Calculations on 3L-MoS2 in the AbA/BcB/CaC configuration (bottom-up stacking notation, uppercase anions, clamped-ion calculation in an external out-of-plane field D/ε0 (up is positive)) with r2SCAN+rVV10 (remark: not checked against measurements) yield a calculated band gap under an applied electric field of -2 V/nm of 1.017 eV, a calculated band gap under an applied electric field of -1 V/nm of 1.146 eV, a calculated band gap under an applied electric field of -0.4 V/nm of 1.190 eV, a calculated band gap under an applied electric field of 0 V/nm of 1.145 eV, a calculated band gap under an applied electric field of 0.4 V/nm of 1.096 eV and a calculated band gap under an applied electric field of 1 V/nm of 1.015 eV.

Calculations on an α-In2Se3-type monolayer of In2S3 in its polar form (the polar form is taken with its fourfold metal below and sixfold above, in an applied vertical field D/ε0, positive upward, atoms held fixed) with HSE06 on r2SCAN+rVV10 geometries (remark: not checked against measurements) yield a calculated band gap under an applied electric field of -2 V/nm of 2.180 eV, a calculated band gap under an applied electric field of 0 V/nm of 2.081 eV and a calculated band gap under an applied electric field of 2 V/nm of 1.977 eV.

Calculations on an AbA BcB CaC AbA homostructure of 4 WS2 monolayers (bottom-up stacking notation, uppercase anions, clamped-ion calculation in an external out-of-plane field D/ε0 (up is positive)) with r2SCAN+rVV10 (remark: not checked against measurements) yield a calculated band gap under an applied electric field of -2 V/nm of 1.019 eV, a calculated band gap under an applied electric field of -1 V/nm of 1.254 eV, a calculated band gap under an applied electric field of -0.4 V/nm of 1.312 eV, a calculated band gap under an applied electric field of 0 V/nm of 1.268 eV, a calculated band gap under an applied electric field of 0.4 V/nm of 1.182 eV and a calculated band gap under an applied electric field of 1 V/nm of 1.036 eV.